Computed values

RPBE//rev-vdW-DF2 run on adsorbed AlF on the (111) surface of molybdenum, slab area 1.2 × 10⁻¹⁴ cm² per cell (remark: not checked against measurements; at best metastable in rev-vdW-DF2) finished: mean adsorption energy per adsorbate at 12.5 per nm² (negative values mean binding) = -2.47 eV
rev-vdW-DF2 run on adsorbed CO on the (111) surface of platinum, slab area 1.29 × 10⁻¹⁴ cm² per cell (remark: the surface itself rearranges; a forced packing, past saturation) finished: mean adsorption energy per adsorbate at 15.5 per nm² (negative values mean binding) = -0.87 eV
rev-vdW-DF2 run on adsorbed layer of NH3 on Al-terminated Al3Ti(110), slab area 1.4 × 10⁻¹⁴ cm² per cell (remark: not checked against measurements; at best metastable in rev-vdW-DF2) finished: mean adsorption energy per adsorbate at 5.7 per nm² (negative values mean binding) = -0.50 eV
rev-vdW-DF2 run on an adlayer of CO on Si-terminated tetragonal MoSi2(112), 1.24 nm² cell (remark: not checked against measurements; the surface itself rearranges; at best metastable in rev-vdW-DF2) finished: mean adsorption energy per adsorbate at 11.3 per nm² (negative values mean binding) = -0.58 eV, mean adsorption energy per adsorbate at 14.5 per nm² (negative values mean binding) = -0.38 eV